Computed values

[r2SCAN] Ga2Yb (space group P63/mmc, no. 194): number of electrons in occupied 4p states per Ga atom = 2.0, centroid of the occupied Ga 4p PDOS (E_F = 0) = -3.08 eV
[r2SCAN] SrCuAl2Si (space group I4mm): number of electrons in occupied 3d states per Cu atom = 9.7, centroid of the occupied Cu 3d PDOS (E_F = 0) = -3.70 eV, number of electrons in occupied 3p states per Al atom = 2.4, centroid of the occupied Al 3p PDOS (E_F = 0) = -3.49 eV, number of electrons in occupied 3p states per Si atom = 3.3, centroid of the occupied Si 3p PDOS (E_F = 0) = -3.03 eV
[r2SCAN+U+rVV10] Mn2KCs3Br9 (space group P-3m1, no. 164): number of electrons in occupied 4p states per Br atom = 5.6, centroid of the occupied Br 4p PDOS (E_F = 0) = -1.80 eV
[r2SCAN] HfPdAu (space group C2/m): number of electrons in occupied 5d states per Hf atom = 3.0, centroid of the occupied Hf 5d PDOS (E_F = 0) = -3.04 eV, number of electrons in occupied 4d states per Pd atom = 9.2, centroid of the occupied Pd 4d PDOS (E_F = 0) = -3.33 eV, number of electrons in occupied 5d states per Au atom = 9.5, centroid of the occupied Au 5d PDOS (E_F = 0) = -5.46 eV
[r2SCAN] PdRu4Y5 (space group P4/mmm, no. 123): number of electrons in occupied 4d states per Y atom = 2.0, centroid of the occupied Y 4d PDOS (E_F = 0) = -1.88 eV, number of electrons in occupied 4d states per Ru atom = 7.5, centroid of the occupied Ru 4d PDOS (E_F = 0) = -1.47 eV, number of electrons in occupied 4d states per Pd atom = 9.3, centroid of the occupied Pd 4d PDOS (E_F = 0) = -3.25 eV
[r2SCAN] Al2Fe15Nd2 (space group R-3m, no. 166): number of electrons in occupied 5d states per Nd atom = 2.6, centroid of the occupied Nd 5d PDOS (E_F = 0) = -2.17 eV, number of electrons in occupied 3d states per Fe atom = 6.7, centroid of the occupied Fe 3d PDOS (E_F = 0) = -2.46 eV, number of electrons in occupied 3p states per Al atom = 2.6, centroid of the occupied Al 3p PDOS (E_F = 0) = -3.76 eV
[r2SCAN+rVV10] In2CaTlBr5 (space group Cmc21, no. 36): number of electrons in occupied 4p states per Br atom = 5.5, occupied Br 4p band centre relative to the VBM = -2.49 eV
[r2SCAN+U] BiMoO4 (space group Pnc2): number of electrons in occupied 6s states per Bi atom = 1.8, occupied Bi 6s band centre relative to the VBM = -9.28 eV, number of electrons in occupied 6p states per Bi atom = 1.2, occupied Bi 6p band centre relative to the VBM = -5.48 eV, number of electrons in occupied 4d states per Mo atom = 3.5, occupied Mo 4d band centre relative to the VBM = -5.01 eV
[r2SCAN] Ag2IrBa4 (space group C2/m, no. 12): number of electrons in occupied 5p states per Ba atom = 6.0, centroid of the occupied Ba 5p PDOS (E_F = 0) = -14.03 eV, number of electrons in occupied 5d states per Ir atom = 8.9, centroid of the occupied Ir 5d PDOS (E_F = 0) = -1.68 eV, number of electrons in occupied 4d states per Ag atom = 9.9, centroid of the occupied Ag 4d PDOS (E_F = 0) = -4.83 eV
[r2SCAN+rVV10] Sn3O2F2 (space group Pnma): number of electrons in occupied 2p states per F atom = 5.6, occupied F 2p band centre relative to the VBM = -4.35 eV
[r2SCAN] InF3 (space group Pnma, no. 62): number of electrons in occupied 5s states per In atom = 0.4, occupied In 5s band centre relative to the VBM = -4.40 eV, number of electrons in occupied 5p states per In atom = 0.5, occupied In 5p band centre relative to the VBM = -2.77 eV, number of electrons in occupied 2p states per F atom = 5.6, occupied F 2p band centre relative to the VBM = -1.58 eV
[r2SCAN] Ta3Mo (space group Cmmm): number of electrons in occupied 5d states per Ta atom = 4.0, centroid of the occupied Ta 5d PDOS (E_F = 0) = -1.89 eV, number of electrons in occupied 4d states per Mo atom = 5.3, centroid of the occupied Mo 4d PDOS (E_F = 0) = -1.95 eV
[r2SCAN] MoSc2Sr3O9 (space group C2/m, no. 12): number of electrons in occupied 3d states per Sc atom = 1.3, occupied Sc 3d band centre relative to the VBM = -2.22 eV, number of electrons in occupied 4d states per Mo atom = 3.3, occupied Mo 4d band centre relative to the VBM = -4.64 eV, number of electrons in occupied 2p states per O atom = 5.0, occupied O 2p band centre relative to the VBM = -2.00 eV
[r2SCAN] V2Bi24O41 (space group P222, no. 16): number of electrons in occupied 6s states per Bi atom = 1.7, occupied Bi 6s band centre relative to the VBM = -8.82 eV, number of electrons in occupied 6p states per Bi atom = 1.4, occupied Bi 6p band centre relative to the VBM = -4.02 eV, number of electrons in occupied 3d states per V atom = 3.0, occupied V 3d band centre relative to the VBM = -3.99 eV
[r2SCAN+U] NbW3(PO4)6 (space group P1): number of electrons in occupied 2p states per O atom = 5.0, occupied O 2p band centre relative to the VBM = -5.56 eV
[r2SCAN] CoGeON (space group P4/mmm, no. 123): number of electrons in occupied 2p states per O atom = 5.1, centroid of the occupied O 2p PDOS (E_F = 0) = -5.98 eV, number of electrons in occupied 2p states per N atom = 4.2, centroid of the occupied N 2p PDOS (E_F = 0) = -5.39 eV
[r2SCAN+rVV10] C14H13N3O2 (space group P-1, no. 2): number of electrons in occupied 2p states per N atom = 3.7, occupied N 2p band centre relative to the VBM = -3.40 eV
[r2SCAN+U] CoGeAsO6 (space group C2/c): number of electrons in occupied 4s states per As atom = 0.7, occupied As 4s band centre relative to the VBM = -9.74 eV, number of electrons in occupied 4p states per As atom = 1.1, occupied As 4p band centre relative to the VBM = -5.63 eV, number of electrons in occupied 2p states per O atom = 5.0, occupied O 2p band centre relative to the VBM = -3.02 eV
[r2SCAN] CaSnS2O8 (space group P-3m1, no. 164): number of electrons in occupied 5s states per Sn atom = 1.9, occupied Sn 5s band centre relative to the VBM = -3.25 eV, number of electrons in occupied 5p states per Sn atom = 0.8, occupied Sn 5p band centre relative to the VBM = -5.47 eV, number of electrons in occupied 3p states per S atom = 1.2, occupied S 3p band centre relative to the VBM = -6.64 eV
[r2SCAN+U] InMnKF6 (space group P-31c, no. 163): number of electrons in occupied 3p states per K atom = 6.0, occupied K 3p band centre relative to the VBM = -11.46 eV, number of electrons in occupied 3d states per Mn atom = 5.1, occupied Mn 3d band centre relative to the VBM = -1.56 eV, number of electrons in occupied 5s states per In atom = 0.4, occupied In 5s band centre relative to the VBM = -6.37 eV
[r2SCAN+rVV10] La6In2ON (space group Fm-3m): number of electrons in occupied 5p states per In atom = 2.2, centroid of the occupied In 5p PDOS (E_F = 0) = -1.26 eV, number of electrons in occupied 2p states per O atom = 4.7, centroid of the occupied O 2p PDOS (E_F = 0) = -5.28 eV, number of electrons in occupied 2p states per N atom = 3.8, centroid of the occupied N 2p PDOS (E_F = 0) = -3.20 eV
[r2SCAN] AuPtRh2Sc4 (space group R-3m, no. 166): number of electrons in occupied 5d states per Au atom = 9.6, centroid of the occupied Au 5d PDOS (E_F = 0) = -5.57 eV
[r2SCAN] Sn2Sc3Y2 (space group C2/m, no. 12): number of electrons in occupied 5p states per Sn atom = 3.4, centroid of the occupied Sn 5p PDOS (E_F = 0) = -2.27 eV
[r2SCAN] SnGa4 (space group I4/mmm, no. 139): number of electrons in occupied 4s states per Ga atom = 1.1, centroid of the occupied Ga 4s PDOS (E_F = 0) = -6.14 eV, number of electrons in occupied 4p states per Ga atom = 2.0, centroid of the occupied Ga 4p PDOS (E_F = 0) = -4.18 eV, number of electrons in occupied 5s states per Sn atom = 1.7, centroid of the occupied Sn 5s PDOS (E_F = 0) = -6.10 eV
[r2SCAN] CuO5Se (space group P212121, no. 19): number of electrons in occupied 3d states per Cu atom = 9.2, occupied Cu 3d band centre relative to the VBM = -2.25 eV, number of electrons in occupied 4p states per Se atom = 2.1, occupied Se 4p band centre relative to the VBM = -4.85 eV, number of electrons in occupied 2p states per O atom = 4.5, occupied O 2p band centre relative to the VBM = -3.80 eV
[r2SCAN] AgLi2Sb (space group F-43m, no. 216): number of electrons in occupied 4d states per Ag atom = 9.9, occupied Ag 4d band centre relative to the VBM = -5.62 eV, number of electrons in occupied 5s states per Sb atom = 1.7, occupied Sb 5s band centre relative to the VBM = -10.11 eV, number of electrons in occupied 5p states per Sb atom = 4.6, occupied Sb 5p band centre relative to the VBM = -3.24 eV
[r2SCAN] Au5Sc4La (space group P4/mmm, no. 123): number of electrons in occupied 5d states per Au atom = 9.6, centroid of the occupied Au 5d PDOS (E_F = 0) = -5.14 eV
[r2SCAN+rVV10] TcRbHCl6 (space group P1, no. 1): number of electrons in occupied 3p states per Cl atom = 5.4, occupied Cl 3p band centre relative to the VBM = -2.41 eV
[r2SCAN] FeHf2Sc (space group Cmcm, no. 63): number of electrons in occupied 3d states per Sc atom = 1.8, centroid of the occupied Sc 3d PDOS (E_F = 0) = -1.36 eV, number of electrons in occupied 5d states per Hf atom = 3.1, centroid of the occupied Hf 5d PDOS (E_F = 0) = -1.71 eV, number of electrons in occupied 3d states per Fe atom = 6.9, centroid of the occupied Fe 3d PDOS (E_F = 0) = -1.99 eV
[r2SCAN] Ta3ZrMg4N8 (space group R-3m, no. 166): number of electrons in occupied 4d states per Zr atom = 2.3, centroid of the occupied Zr 4d PDOS (E_F = 0) = -5.14 eV, number of electrons in occupied 5d states per Ta atom = 3.0, centroid of the occupied Ta 5d PDOS (E_F = 0) = -5.03 eV, number of electrons in occupied 2p states per N atom = 4.5, centroid of the occupied N 2p PDOS (E_F = 0) = -4.96 eV
[r2SCAN] Rb5F6 (space group C2/m): number of electrons in occupied 4p states per Rb atom = 6.0, centroid of the occupied Rb 4p PDOS (E_F = 0) = -7.19 eV, number of electrons in occupied 2p states per F atom = 5.7, centroid of the occupied F 2p PDOS (E_F = 0) = -0.54 eV
[r2SCAN] Ga6CuY (space group P4/mmm, no. 123): number of electrons in occupied 4d states per Y atom = 2.0, centroid of the occupied Y 4d PDOS (E_F = 0) = -2.90 eV, number of electrons in occupied 3d states per Cu atom = 9.7, centroid of the occupied Cu 3d PDOS (E_F = 0) = -4.13 eV, number of electrons in occupied 4s states per Ga atom = 1.0, centroid of the occupied Ga 4s PDOS (E_F = 0) = -7.26 eV